DFT results

According to PBEsol, a freestanding sheet of ordered Bi₂Te₁.₅S₁.₅ (remark: doubtful) has a directional harmonic mean hole mass ⟨1/m_h*⟩⁻¹ of 0.277 m0.
At the PBE+D3(BJ) level, the point defect Seᵢ⁰ in Sn₂GeSSe₅ (space group P1) (36-atom supercell, referenced to the pure elements) shows a defect formation enthalpy ΔH_f of 0.66 eV.